{"compound": "methylated amorphous SiO2 (a model of SiOCH), with 2.8 Si-CH3 and 1.4 OH per nm²", "system": "reaction O-[C3H9Si]* + RuCp2 → O-Ru(C5H5)* + [C3H9Si]C5H5 (RuCp2 = bis(cyclopentadienyl)ruthenium) at a full inhibitor layer of (dimethylamino)trimethylsilane (bound by SiMe3(NMe2) + H* → SiC3H9* + C2H7N; 0.7 per nm²), 1.45 nm² cell", "method": "ωB97M-V//r2SCAN+rVV10", "remark": "not checked against measurements; a higher saddle may lie on the way; from a constrained structure, not a true saddle; one patch of a glass that a learned potential made; the slab may have a lower form", "saddle-point energy relative to the isolated reactants [eV]": 3.01, "ETS − EIS, with the adsorbed state as initial state (IS) [eV]": 3.70}
{"compound": "bare Ru(0001)", "system": "reaction HfCp(NMe2)3 → Hf(C5H5)(NMe2)2* + NMe2* (HfCp(NMe2)3 = (cyclopentadienyl)tris(dimethylamido)hafnium) at a full inhibitor layer of 1,3-dimethylimidazol-2-ylidene (bound by IMe → C5H7N2* + ½ H2; 3.8 per nm²), less one molecule per cell,, 1.57 nm² cell", "method": "optB88-vdW//r2SCAN+rVV10", "remark": "not checked against measurements", "saddle-point energy relative to the isolated reactants [eV]": 1.77, "ETS − EIS, with the adsorbed state as initial state (IS) [eV]": 3.08, "ΔETS = ETS(with inhibitor) − ETS(without inhibitor), best site on each surface [eV]": 3.48}
{"compound": "a-Si3N4 with 4.3 NH2/nm² and 4.3 NH/nm²", "system": "reaction N-H* + HfCl4 → N-HfCl3* + HCl at a full inhibitor layer of benzoic acid (bound by PhCOOH + NH2* → C7H5O2* + NH3; 4.3 per nm²), less one molecule per cell,, 1.16 nm² surface unit cell", "method": "r2SCAN+rVV10", "remark": "not checked against measurements; its edge-sharing tetrahedra may be unusually reactive; one patch of a glass that a learned potential made; the slab has a lower form", "saddle-point energy relative to the isolated reactants [eV]": 1.06, "ETS − EIS, with the adsorbed state as initial state (IS) [eV]": 1.66, "ΔETS = ETS(with inhibitor) − ETS(without inhibitor), best site on each surface [eV]": 2.34, "reaction energy with the products still adsorbed, referenced to the separated reactants [eV]": 0.91, "energy of the separated products relative to the separated reactants [eV]": 0.51}